First-principles data

We ran transition-state theory on CCSD(T)//PBE0-D3(BJ) on the gas-phase reaction MoF5 + SiH4 → MoHF4 + SiH3F (remark: not checked against measurements) and found that its log10 of the reaction frequency per molecule (s⁻¹) in 100 Pa of co-reactant at 200 °C is -2.6, its log10 of the reaction frequency per molecule (s⁻¹) in 100 Pa of co-reactant at 300 °C is -1.7 and its log10 of the reaction frequency per molecule (s⁻¹) in 100 Pa of co-reactant at 400 °C is -1.1. We ran transition-state theory on ωB97M(2)//PBE0-D3(BJ) on the gas-phase reaction InH3 + HF → InH2F + H2 (remark: not checked against measurements; the barrier from the reactants' complex may be much higher) and found that its log10 of the reaction frequency per molecule (s⁻¹) in 100 Pa of co-reactant at 200 °C is 2.2, its log10 of the reaction frequency per molecule (s⁻¹) in 100 Pa of co-reactant at 300 °C is 2.5 and its log10 of the reaction frequency per molecule (s⁻¹) in 100 Pa of co-reactant at 400 °C is 2.7. When the gas-phase reaction Ti(OEt)4 + H2S → Ti(OEt)3(SH) + EtOH is calculated with transition-state theory on r2SCAN-D4//PBE0-D3(BJ) (remark: not checked against measurements; the saddle lies below the separated products; the barrier from the reactants' complex may be much higher), the log10 of the reaction frequency per molecule (s⁻¹) in 100 Pa of co-reactant at 200 °C is -0.1, the log10 of the reaction frequency per molecule (s⁻¹) in 100 Pa of co-reactant at 300 °C is 0.2 and the log10 of the reaction frequency per molecule (s⁻¹) in 100 Pa of co-reactant at 400 °C is 0.4. When the gas-phase reaction Sb(OtBu)3 + NH3 → Sb(NH2)(OtBu)2 + tBuOH is calculated with transition-state theory on r2SCAN-D4//PBE0-D3(BJ) (remark: not checked against measurements; the barrier from the reactants' complex may be much higher), the log10 of the reaction frequency per molecule (s⁻¹) in 100 Pa of co-reactant at 200 °C is -2.9, the log10 of the reaction frequency per molecule (s⁻¹) in 100 Pa of co-reactant at 300 °C is -2.0 and the log10 of the reaction frequency per molecule (s⁻¹) in 100 Pa of co-reactant at 400 °C is -1.4. We ran transition-state theory on r2SCAN-D4//PBE0-D3(BJ) on the gas-phase reaction CrCp2 + HF → CrCpF + CpH (remark: not checked against measurements; the saddle lies below the separated products; a ground state's spin is unsure; the products need a change of spin; the barrier from the reactants' complex may be much higher) and found that its log10 of the reaction frequency per molecule (s⁻¹) in 100 Pa of co-reactant at 200 °C is -5.1, its log10 of the reaction frequency per molecule (s⁻¹) in 100 Pa of co-reactant at 300 °C is -3.7 and its log10 of the reaction frequency per molecule (s⁻¹) in 100 Pa of co-reactant at 400 °C is -2.6. When the gas-phase reaction WO2F2 + NH3 → WO2F(NH2) + HF is calculated with transition-state theory on PBE0-D3(BJ) (remark: not checked against measurements; the saddle lies below the separated products; the barrier from the reactants' complex may be much higher), the log10 of the reaction frequency per molecule (s⁻¹) in 100 Pa of co-reactant at 200 °C is -0.6, the log10 of the reaction frequency per molecule (s⁻¹) in 100 Pa of co-reactant at 300 °C is 0.0 and the log10 of the reaction frequency per molecule (s⁻¹) in 100 Pa of co-reactant at 400 °C is 0.4. We ran transition-state theory on r2SCAN-D4//PBE0-D3(BJ) on the gas-phase reaction Hf(OEt)4 + H2S → Hf(OEt)3(SH) + EtOH (remark: not checked against measurements; the saddle lies below the separated products; the barrier from the reactants' complex may be much higher) and found that its log10 of the reaction frequency per molecule (s⁻¹) in 100 Pa of co-reactant at 200 °C is 1.1, its log10 of the reaction frequency per molecule (s⁻¹) in 100 Pa of co-reactant at 300 °C is 1.1 and its log10 of the reaction frequency per molecule (s⁻¹) in 100 Pa of co-reactant at 400 °C is 1.1. We ran transition-state theory on ωB97M-V//PBE0-D3(BJ) on the gas-phase reaction CrO2Cl2 + NH3 → CrO2Cl(NH2) + HCl (remark: not checked against measurements; the barrier from the reactants' complex may be much higher) and found that its log10 of the reaction frequency per molecule (s⁻¹) in 100 Pa of co-reactant at 200 °C is -5.8, its log10 of the reaction frequency per molecule (s⁻¹) in 100 Pa of co-reactant at 300 °C is -4.3 and its log10 of the reaction frequency per molecule (s⁻¹) in 100 Pa of co-reactant at 400 °C is -3.2. When the gas-phase reaction Sc(OMe)3 + H2O → Sc(OH)(OMe)2 + MeOH is calculated with transition-state theory on PBE0-D3(BJ) (remark: not checked against measurements; the saddle lies below the separated products; the reactants first form a complex; the barrier from the reactants' complex may be much higher), the log10 of the reaction frequency per molecule (s⁻¹) in 100 Pa of co-reactant at 200 °C is 6.8. We ran transition-state theory on ωB97M(2)//PBE0-D3(BJ) on the gas-phase reaction Cr(acac)3 + NH3 → Cr(NH2)(acac)2 + Hacac (acac: acetylacetonato) (remark: not checked against measurements; the saddle lies below the separated products; the barrier from the reactants' complex may be much higher) and found that its log10 of the reaction frequency per molecule (s⁻¹) in 100 Pa of co-reactant at 200 °C is -11.8, its log10 of the reaction frequency per molecule (s⁻¹) in 100 Pa of co-reactant at 300 °C is -9.2 and its log10 of the reaction frequency per molecule (s⁻¹) in 100 Pa of co-reactant at 400 °C is -7.3. We ran transition-state theory on ωB97M-V//PBE0-D3(BJ) on the gas-phase reaction V(OMe)4 + H2O → V(OH)(OMe)3 + MeOH (remark: not checked against measurements; the barrier from the reactants' complex may be much higher) and found that its log10 of the reaction frequency per molecule (s⁻¹) in 100 Pa of co-reactant at 200 °C is -0.4, its log10 of the reaction frequency per molecule (s⁻¹) in 100 Pa of co-reactant at 300 °C is 0.1 and its log10 of the reaction frequency per molecule (s⁻¹) in 100 Pa of co-reactant at 400 °C is 0.5. When the gas-phase reaction Te(OMe)2 + NH3 → Te(NH2)(OMe) + MeOH is calculated with transition-state theory on ωB97M-V//PBE0-D3(BJ) (remark: not checked against measurements; the barrier from the reactants' complex may be much higher), the log10 of the reaction frequency per molecule (s⁻¹) in 100 Pa of co-reactant at 200 °C is -6.3, the log10 of the reaction frequency per molecule (s⁻¹) in 100 Pa of co-reactant at 300 °C is -4.8 and the log10 of the reaction frequency per molecule (s⁻¹) in 100 Pa of co-reactant at 400 °C is -3.7. We ran transition-state theory on ωB97M(2)//PBE0-D3(BJ) on the gas-phase reaction In(OEt)3 + H2O → In(OH)(OEt)2 + EtOH (remark: not checked against measurements; the saddle lies below the separated products; the reactants first form a complex; the barrier from the reactants' complex may be much higher) and found that its log10 of the reaction frequency per molecule (s⁻¹) in 100 Pa of co-reactant at 300 °C is 6.4 and its log10 of the reaction frequency per molecule (s⁻¹) in 100 Pa of co-reactant at 400 °C is 5.8. We ran transition-state theory on ωB97M(2)//PBE0-D3(BJ) on the gas-phase reaction SiMe(OMe)3 + NH3 → SiMe(NH2)(OMe)2 + MeOH (remark: not checked against measurements; the barrier from the reactants' complex may be much higher) and found that its log10 of the reaction frequency per molecule (s⁻¹) in 100 Pa of co-reactant at 200 °C is -12.8, its log10 of the reaction frequency per molecule (s⁻¹) in 100 Pa of co-reactant at 300 °C is -10.2 and its log10 of the reaction frequency per molecule (s⁻¹) in 100 Pa of co-reactant at 400 °C is -8.4. When the gas-phase reaction In(Me-amd) + H2O → In(OH) + HMe-amd (Me-amd: N,N'-dimethylacetamidinato) is calculated with transition-state theory on CCSD(T)//PBE0-D3(BJ) (remark: not checked against measurements; the saddle lies below the separated products; the reactants first form a complex; the barrier from the reactants' complex may be much higher), the log10 of the reaction frequency per molecule (s⁻¹) in 100 Pa of co-reactant at 200 °C is 3.8, the log10 of the reaction frequency per molecule (s⁻¹) in 100 Pa of co-reactant at 300 °C is 3.5 and the log10 of the reaction frequency per molecule (s⁻¹) in 100 Pa of co-reactant at 400 °C is 3.3. We ran transition-state theory on ωB97M-V//PBE0-D3(BJ) on the gas-phase reaction GaEt3 + HF → GaEt2F + C2H6 (remark: not checked against measurements; the barrier from the reactants' complex may be much higher) and found that its log10 of the reaction frequency per molecule (s⁻¹) in 100 Pa of co-reactant at 200 °C is 1.5, its log10 of the reaction frequency per molecule (s⁻¹) in 100 Pa of co-reactant at 300 °C is 1.8 and its log10 of the reaction frequency per molecule (s⁻¹) in 100 Pa of co-reactant at 400 °C is 2.0. When the gas-phase reaction NiCl2 + NH3 → NiCl(NH2) + HCl is calculated with transition-state theory on ωB97M(2)//PBE0-D3(BJ) (remark: not checked against measurements; the saddle lies below the separated products; the barrier from the reactants' complex may be much higher), the log10 of the reaction frequency per molecule (s⁻¹) in 100 Pa of co-reactant at 200 °C is -3.4, the log10 of the reaction frequency per molecule (s⁻¹) in 100 Pa of co-reactant at 300 °C is -2.0 and the log10 of the reaction frequency per molecule (s⁻¹) in 100 Pa of co-reactant at 400 °C is -1.0. When the gas-phase reaction As(OEt)3 + HF → AsF(OEt)2 + EtOH is calculated with transition-state theory on ωB97M-V//PBE0-D3(BJ) (remark: not checked against measurements; the barrier from the reactants' complex may be much higher), the log10 of the reaction frequency per molecule (s⁻¹) in 100 Pa of co-reactant at 200 °C is -3.0, the log10 of the reaction frequency per molecule (s⁻¹) in 100 Pa of co-reactant at 300 °C is -2.1 and the log10 of the reaction frequency per molecule (s⁻¹) in 100 Pa of co-reactant at 400 °C is -1.4. When the gas-phase reaction Ir(Me-amd)(cod) + NH3 → Ir(NH2)(cod) + HMe-amd (Me-amd: N,N'-dimethylacetamidinato, cod: 1,5-cyclooctadiene) is calculated with transition-state theory on PBE0-D3(BJ) (remark: not checked against measurements; the saddle lies below the separated products; a species has a lower, rearranged form; the reactants first form a complex; the barrier from the reactants' complex may be much higher), the log10 of the reaction frequency per molecule (s⁻¹) in 100 Pa of co-reactant at 200 °C is -7.5, the log10 of the reaction frequency per molecule (s⁻¹) in 100 Pa of co-reactant at 300 °C is -4.6 and the log10 of the reaction frequency per molecule (s⁻¹) in 100 Pa of co-reactant at 400 °C is -2.5. When the gas-phase reaction Ti(OtBu)4 + NH3 → Ti(NH2)(OtBu)3 + tBuOH is calculated with transition-state theory on r2SCAN-D4//PBE0-D3(BJ) (remark: not checked against measurements; the saddle lies below the separated products; the barrier from the reactants' complex may be much higher), the log10 of the reaction frequency per molecule (s⁻¹) in 100 Pa of co-reactant at 200 °C is -5.5, the log10 of the reaction frequency per molecule (s⁻¹) in 100 Pa of co-reactant at 300 °C is -4.2 and the log10 of the reaction frequency per molecule (s⁻¹) in 100 Pa of co-reactant at 400 °C is -3.3. When the gas-phase reaction Si3H8 + H2O → SiH2(SiH3)(OH) + SiH4 is calculated with transition-state theory on PBE0-D3(BJ) (remark: not checked against measurements; the barrier from the reactants' complex may be much higher), the log10 of the reaction frequency per molecule (s⁻¹) in 100 Pa of co-reactant at 200 °C is -14.2, the log10 of the reaction frequency per molecule (s⁻¹) in 100 Pa of co-reactant at 300 °C is -11.2 and the log10 of the reaction frequency per molecule (s⁻¹) in 100 Pa of co-reactant at 400 °C is -9.1. When the gas-phase reaction P(OEt)3 + NH3 → P(NH2)(OEt)2 + EtOH is calculated with transition-state theory on r2SCAN-D4//PBE0-D3(BJ) (remark: not checked against measurements; the barrier from the reactants' complex may be much higher), the log10 of the reaction frequency per molecule (s⁻¹) in 100 Pa of co-reactant at 200 °C is -19.9, the log10 of the reaction frequency per molecule (s⁻¹) in 100 Pa of co-reactant at 300 °C is -16.1 and the log10 of the reaction frequency per molecule (s⁻¹) in 100 Pa of co-reactant at 400 °C is -13.3. When the gas-phase reaction PI3 + NH3 → PI2(NH2) + HI is calculated with transition-state theory on PBE0-D3(BJ) (remark: not checked against measurements; the barrier from the reactants' complex may be much higher), the log10 of the reaction frequency per molecule (s⁻¹) in 100 Pa of co-reactant at 200 °C is -0.1, the log10 of the reaction frequency per molecule (s⁻¹) in 100 Pa of co-reactant at 300 °C is 0.4 and the log10 of the reaction frequency per molecule (s⁻¹) in 100 Pa of co-reactant at 400 °C is 0.8. We ran transition-state theory on ωB97M-V//PBE0-D3(BJ) on the gas-phase reaction SiCl4 + H2S → SiCl3(SH) + HCl (remark: not checked against measurements; the barrier from the reactants' complex may be much higher) and found that its log10 of the reaction frequency per molecule (s⁻¹) in 100 Pa of co-reactant at 200 °C is -15.0, its log10 of the reaction frequency per molecule (s⁻¹) in 100 Pa of co-reactant at 300 °C is -11.8 and its log10 of the reaction frequency per molecule (s⁻¹) in 100 Pa of co-reactant at 400 °C is -9.6.